hexagonal trititanium aluminide in P63/mmc, hexagonal / DFT (r2SCAN) / crystallographic density Dx: 4.28 g/cm3 / energy relative to competing phases: -41 meV per atom / E_coh: 4.71 eV atom⁻¹ / total DOS at the Fermi energy: 0.53 per eV per atom; vs experiment: density = 4.183 g/cm³ (α2, D0_19)
RbLa3O5 in P63mc / DFT (r2SCAN) / crystallographic density Dx: 5.85 g/cm3 / energy relative to competing phases: 51 meV per atom / E_coh: 6.22 eV atom⁻¹
monoclinic Hg2ScBr5 (mercury scandium bromide) in C2/m, monoclinic / r2SCAN+rVV10 / crystallographic density Dx: 5.85 g/cm3 / E_coh: 2.85 eV atom⁻¹
tetragonal Ti-Ni-Pt compound Ti2Ni5Pt in I4/mmm, tetragonal / DFT (PBE) / crystallographic density Dx: 9.73 g/cm3 / energy relative to competing phases: 16 meV per atom / E_coh: 5.54 eV atom⁻¹ / total DOS at the Fermi energy: 0.24 per eV per atom